Crystal	Space group	System	Theory	Lattice parameter a [Å]	Lattice constant c [Å]	Calculated density [g/cc]	Nearest-neighbor distance averaged over all atoms [Å]	Minimum first-shell coordination distance d_min of Al [Å]	Longest Al bond length in the first coordination shell [Å]
TaIr3Al2	P4/mmm	at 10 GPa	r2SCAN	2.884	9.890	16.38	2.585	2.544	2.553